DFT results

## BiSbS3 (space group Pnma), Hf on Bi's site
a hydrogen-like model (on r2SCAN+rVV10's band mass) results
remark: a hydrogen-like estimate
donor ionisation energy (EC − ED): 0.00 eV

## olivine Er2ZnS4, strontium substituting for erbium (SrEr)
r2SCAN, against HSE06's band edges results
remark: 4f levels left out
donor ionisation energy (EC − ED): 2.97 eV
defect acceptor level above the valence band edge: 0.39 eV
depth of the deepest CTL from the closest band edge: 0.39 eV

## triclinic ZnMoO4, lithium in an interstitial position (Li(i))
r2SCAN, against HSE06's band edges results
donor ionisation energy (EC − ED): 1.26 eV
depth of the deepest CTL from the closest band edge: 1.26 eV

## Sn5W8O22 (space group P63/m), Mo on W's site
r2SCAN, against HSE06's band edges results
donor ionisation energy (EC − ED): 2.19 eV
defect acceptor level above the valence band edge: 1.86 eV
depth of the deepest CTL from the closest band edge: 0.49 eV
defect emission peak energy: 1.38 eV
classical capture barrier: 0.97 eV

## Ag2HgGeTe3S (space group Cm), Ru on Ag's site
r2SCAN+rVV10, against HSE06's band edges results
donor ionisation energy (EC − ED): 0.10 eV
depth of the deepest CTL from the closest band edge: 0.10 eV

## AgInS2 (space group Pna21), phosphorus substituting for sulfur (PS)
r2SCAN, against HSE06's band edges results
donor ionisation energy (EC − ED): 1.49 eV
depth of the deepest CTL from the closest band edge: 0.58 eV
dopant acceptor level above the VBM: 1.03 eV

## Al4C2SeS (space group I-4), bismuth substituting for selenium (BiSe)
r2SCAN, against HSE06's band edges results
donor ionisation energy (EC − ED): 1.23 eV
defect acceptor level above the valence band edge: 1.59 eV
depth of the deepest CTL from the closest band edge: 1.06 eV

## Bi14MoO24 (space group P1), molybdenum antisite on the bismuth site (MoBi)
r2SCAN, against HSE06's band edges results
donor ionisation energy (EC − ED): 0.85 eV
defect acceptor level above the valence band edge: 3.22 eV
depth of the deepest CTL from the closest band edge: 1.38 eV

## ordered In0.75Al0.25P (space group P-43m), germanium substituting for phosphorus (GeP)
r2SCAN, against HSE06's band edges results
donor ionisation energy (EC − ED): 1.81 eV
defect acceptor level above the valence band edge: 0.64 eV
depth of the deepest CTL from the closest band edge: 0.64 eV

## Bi2WO6 (space group Pca21), V on W's site
r2SCAN, against HSE06's band edges results
donor ionisation energy (EC − ED): 2.46 eV
defect acceptor level above the valence band edge: 0.89 eV
depth of the deepest CTL from the closest band edge: 0.89 eV

## Pb5Zr3Ti2O15 (space group Cm), iron substituting for titanium (FeTi)
r2SCAN, against HSE06's band edges results
donor ionisation energy (EC − ED): 2.83 eV
defect acceptor level above the valence band edge: 1.06 eV
depth of the deepest CTL from the closest band edge: 1.07 eV
defect emission peak energy: 2.03 eV
classical capture barrier: 1.36 eV

## PdGe64 (space group R-3m), interstitial Br
a hydrogen-like model (on r2SCAN's band mass) results
remark: a hydrogen-like estimate
donor ionisation energy (EC − ED): 0.00 eV
depth of the deepest CTL from the closest band edge: 0.00 eV